Calculated properties

SevenNet-l3i5 (machine-learned potential) gives Ge3 Pb1 (I-42d) an E<sub>form</sub> of 0.1 eV per atom.
r2SCAN predicts that Rh1 Ru2 Ta1 (I-4m2) has a resistivity–mean free path product in the basal plane of 6.680 10⁻¹⁶ Ω m² and a c-axis resistivity scaling figure of merit (ρ<sub>0λ</sub>) of 7.810 10⁻¹⁶ Ω m².